Computed values

formula & symmetry & functional & mean electron mass [electron masses] \\
\hline
ScGaB2O6 & R-3, No. 148 & r²SCAN & 3.90 \\
SrRbSbCl6 & P312, No. 149 & r²SCAN+rVV10 & 1.40 \\
InBa3P3 & Pnma, No. 62 & r²SCAN+rVV10 & 0.41 \\
NaCN phase III & - & r²SCAN & 2.00 \\
K4SiO4 & P21/c, No. 14 & r²SCAN & 0.51 \\
Al2Ba5Se8 & Cmce, No. 64 & r²SCAN+rVV10 & 0.94 \\
InCsP & C2/m, No. 12 & r²SCAN+rVV10 & 0.39 \\
C4H6ClLiO6 & P-1, No. 2 & r²SCAN+rVV10 & 6.00 \\
ReLi3H8 & Cm, No. 8 & r²SCAN & 1.00 \\
Ca3(SeO3)2Cl2 & C2 & r²SCAN & 2.50 \\
C-type Nd2O3 & - & r²SCAN & 0.57 \\
InGa3N4 & P3m1 & r²SCAN & 0.15 \\
C13H17BCl2N2 & Cc, No. 9 & r²SCAN+rVV10 & 6.90 \\
AmBr2F & Cm, No. 8 & r²SCAN+rVV10 & 17.00 \\
ZnNdCsTe3 & Cmcm, No. 63 & r²SCAN+rVV10 & 0.56 \\
CaAgCsBr4 & P21/m, No. 11 & r²SCAN+rVV10 & 0.40 \\